V_O near the interface of amorphous Al₂O₃ deposited on monolayer WSe₂ (depth 2.1 Å in a-Al₂O₃ from interface 1, 3-fold Al-coordinated site, EF = EV(1L-WSe₂), O₂ molecule as reference) was studied in HISS (remark: one site in one model; not converged with the cell's size; a lower structure may be missing; not checked against measurements), where its formation energy, charge state +2 equals 2.43 eV.